Computed values

Compound & Space group & System & Functional & Result \\
\hline
rhombohedral Ni$_{3}$Si$_{4}$(11$\bar{2}$0) surface & R$\bar{3}$m, #166 & film 9.0 angstroms in thickness & OFR2 & workfunction 4.8 eV \\
CsKNa2Te2 & P-3m1 & (10-10) surface, 13.9 Å film & PET-OMat-S (machine-learned potential) & surface energy 0.4 J/m^2 \\